DFT results

Within PBEsol, Li4Ir (space group I4/m) is found to have a total magnetic moment per atom of 0.0 μB/atom.
HgTiMoO6 (space group Pbcn) was studied in r²SCANh, where its total magnetic moment per atom equals 0.0 μB/atom.
Within HSE06, chalcopyrite MgSnSb2 is found to have a total magnetic moment per atom of 0.0 μB/atom.
Within r²SCAN+rVV10, Cu2Be3Te4 (space group Pm) is found to have a total magnetic moment per atom of 0.0 μB/atom.
MgAl2SiAs4 (space group I-42m) was studied in r²SCAN, where its total magnetic moment per atom equals 0.0 μB/atom.
Within r²SCAN+rVV10, Pm3S4 (space group I-43d) (remark: 4f moments left out) is found to have a total magnetic moment per atom of 0.0 μB/atom.
Within r²SCAN+rVV10, K3CuMg2Si2O8 (space group Pca21) is found to have a total magnetic moment per atom of 0.0 μB/atom.
BPH6 (space group R3) was studied in r²SCAN+rVV10, where its total magnetic moment per atom equals 0.0 μB/atom.
Within r²SCAN+rVV10, CsGaBi2Sb2 (space group Pnma) is found to have a total magnetic moment per atom of 0.0 μB/atom.
Ca4TlPb3 (space group P4/mmm) was studied in r²SCAN, where its total magnetic moment per atom equals 0.0 μB/atom.
CuScS2 (space group Pnma) was studied in r²SCANh, where its total magnetic moment per atom equals 0.0 μB/atom.
Within r²SCAN, ordered In0.75Ga0.25N (space group I-42m) is found to have a total magnetic moment per atom of 0.0 μB/atom.